Calculated properties

Q: What does DFT-PBEsol give for the (110) TiTaGe2Si2 surface [F222] (d_slab = 6.3 Å)?
A: The E_surf is 1.92 J/m^2.

Q: What does PBE+D3(BJ) give for a sheet of WMoTe4 [Pmn21] (4 layers)?
A: The density of states N(E) averaged over approximately EF ± 0.2 eV is 0.257 states/eV per atom.

Task: estimate the MACE-MPA-0 (machine-learned potential) result for the (111) Cu3Au-type Pt3Mn surface (d_slab = 9.1 Å).
Answer: E_surf 1.67 J/m^2

Q: What does r²SCAN+rVV10 give for the neutral O vacancy in beta-MnO2 (24-atom host supercell)?
A: The density of states N(E) averaged over approximately EF ± 0.4 eV is 0.115 states/eV per atom, the net spin magnetization integrated over the cell is 0.009 Bohr magnetons and the largest single-site spin moment (m_max) is 2.918 Bohr magnetons.

Task: estimate the DFT-r2SCAN result for Zr2TiN3 [P-3m1].
Answer: density of states N(E) averaged over approximately EF ± 0.4 eV 0.337 states/eV per atom

Task: estimate the DFT-HSE06 result for the (100) CoNbO4 surface [C2/m] (d_slab = 17.3 Å) (remark: doubtful: the cells may differ in a second way, such as a distortion that only some of them made, so their differences needn't come from the stated change).
Answer: calculated Eg^dir 2.664 eV

Task: estimate the DFT-PBEsol result for the neutral O vacancy (site 1 of 4) in K3Ta2NbO9 [P4/mmm] (30-atom host supercell).
Answer: calculated widest band gap in the vicinity of the Fermi level 1.695 eV and calculated electronic gap between occupied and empty levels 0.000 eV

Task: estimate the DFT-r2SCAN result for the neutral N vacancy in a sheet of AlN (32-atom host supercell).
Answer: net spin magnetization integrated over the cell 1 Bohr magnetons and largest single-site spin moment (m_max) 0.011 Bohr magnetons

Q: What does DFT-r2SCAN give for the (010) ZrVSe4 surface [Pc] (d_slab = 19.0 Å)?
A: The density of states N(E) averaged over approximately EF ± 0.2 eV is 0.332 states/eV per atom, the spin polarisation of the electronic states near the Fermi level is 74.43 % and the largest single-site spin moment (m_max) is 1.651 Bohr magnetons.

Q: What does DFT-PBE give for the (010) TiGeSi surface [Fdd2] (d_slab = 8.6 Å)?
A: The density of states N(E) averaged over approximately EF ± 0.2 eV is 0.852 states/eV per atom.

Experimentally, InN (P63mc) has an electron affinity of 5.8 eV (approximate).
Q: What does PW91 give for the (10-10) wurtzite InN surface [P6_3mc] (d_slab = 9.3 Å)?
A: The CBM depth below vacuum is 4.81 eV.

Task: estimate the SevenNet-0+D3(BJ) (machine-learned potential) result for YTaO4 [P2_1/c].
Answer: bulk elastic modulus 176 GPa